{"compound": "single Cu adatom on Cu(100) with 25% of the surface-layer atoms replaced by Ag", "method": "RPBE", "remark": "not checked against measurements; the added element's arrangement is assumed", "lowest-barrier direction's hop activation energy [eV]": 0.530, "adatom–surface atom exchange barrier, E_ex [eV]": 0.447}
{"compound": "gaseous BMe2Br", "system": "name: bromodimethylborane", "method": "binary-encounter-Bethe (BEB) theory on Hartree-Fock orbitals with an ωB97M-V threshold", "remark": "not checked against measurements", "σ_ion (total, electron impact, 12 eV) [Å²]": 0.372, "σ_ion (total, electron impact, 15 eV) [Å²]": 1.55, "σ_ion (total, electron impact, 20 eV) [Å²]": 4.33, "σ_ion (total, electron impact, 30 eV) [Å²]": 8.12, "σ_ion (total, electron impact, 50 eV) [Å²]": 11.1, "σ_ion (total, electron impact, 70 eV) [Å²]": 11.5}